pristine (-111) facet of m-HfO$_{2}$, surface Hf atom (bonded to 6 O, and to S of the adsorbate; 1.1 Å below the adsorbate-free surface's top heavy atom) beside intact adsorbed MeSH, adsorbed at a surface density of 0.76 × 10¹⁴ per cm² by r2SCAN ΔSCF on r2SCAN+rVV10 geometries (remark: its lab check passed, but had no case like this; its calibration, in a metal, may not carry over; at best metastable, as a reacted form is lower; less sure for a transition metal in a compound) => Hf 4f7/2 BE (vs. E$_{vac}$ of the adsorbate-free surface, one-point calibration to experiment) 21.72 eV
OH/H-terminated Si(100)-(2×1) (one of each per dimer, all OH on the same side of the dimer row), Hf atom (bonded to 4 N, and to O of the surface) of intact adsorbed Hf(NEtMe)4, adsorbed at a surface density of 0.42 × 10¹⁴ per cm² by r2SCAN ΔSCF on r2SCAN+rVV10 geometries (remark: its lab check passed, but had no case like this; the surface is metastable, as it has a lower form; its calibration, in a metal, may not carry over; at best metastable, as a reacted form is lower; less sure for a transition metal in a compound) => Hf 4f7/2 BE (vs. E$_{vac}$ of the adsorbate-free surface, one-point calibration to experiment) 19.95 eV
AlN(10-10), with one F on each top Al and one H on each top N, Hf atom (bonded to 4 N, and to 2 F of the surface) of intact adsorbed Hf(NMe2)4, adsorbed at a surface density of 1.08 × 10¹⁴ per cm² by HSE06 ΔSCF on r2SCAN+rVV10 geometries (remark: its lab check passed, but had no case like this; its calibration, in a metal, may not carry over; less sure for a transition metal in a compound) => Hf 4f7/2 BE (vs. E$_{vac}$ of the adsorbate-free surface, one-point calibration to experiment) 21.61 eV
0.25 ML O(hcp)/Ru(0001)-(2×2), Hf atom (bonded to O and 11 C, and to O of the surface) of intact adsorbed Hf(MeCp)2Me(OMe), adsorbed at a surface density of 0.57 × 10¹⁴ per cm² by RPBE ΔSCF on r2SCAN+rVV10 geometries (remark: its lab check passed, but had no case like this; its calibration, in a metal, may not carry over; at best metastable, as a reacted form is lower; less sure for a transition metal in a compound) => Hf 4f7/2 binding energy (referenced to the Fermi level, calibrated to one measured line) 15.76 eV